Formula  Space group  Theory  Magnetization [T]  Energy of the lowest non-ferromagnetic order relative to the ferromagnetic state [meV per magnetic atom]
rock-salt CoO  Fm-3m, cubic  r²SCAN+U  0.00  -69.2